{"compound": "VPtS4", "space_group": "P2/m", "method": "DFT (LDA)", "average DOS within approximately ±0.2 eV of the Fermi level [states/eV per atom]": 0.429, "electron spin polarization in an energy window around EF [%]": 72.15, "largest local magnetic moment (spin contribution) [μB]": 1.042}
{"compound": "Pt₂Ni₂GeSi₃", "space_group": "Pm", "system": "uniaxial [001] strain of +3.6%", "method": "DFT-PBE", "volume [Å³ per atom]": 14.3}